Calculated properties

At the r2SCAN+rVV10 level, EtOH adsorbed on bare MgO(100) (coverage 0.71 per nm², intact) shows a shortest bond from adsorbate O to surface Mg of 2.18 Å, a shortest hydrogen bond (O-H···O), adsorbate H to acceptor of 1.76 Å and a largest Δr(O–H) upon adsorption of 0.034 Å.